formula	space group	system	theory	result
η-Fe5Si3	-	Nb_Fe (8-fold site), 1 in 20	r2SCAN+rVV10	density of states within about 0.4 eV of the Fermi level 0.663 states/eV per atom; spin polarisation near the Fermi level -53.48 %; net spin moment of the cell 37.08 μB; largest spin moment on one atom 2.431 μB
Ta2Mo3	R-3m	neutral Ta vacancy, 35-atom cell	HSE	density of states within about 0.4 eV of the Fermi level 0.515 states/eV per atom
hexagonal GaTe	P63/mmc	Ge substituting for Te, 1 in 16	rVV10	density of states within about 0.4 eV of the Fermi level 0.120 states/eV per atom
Mo6GaSi	Pm-3, No. 200	As_Si, 1 in 4	r²SCAN	density of states within about 0.4 eV of the Fermi level 0.456 states/eV per atom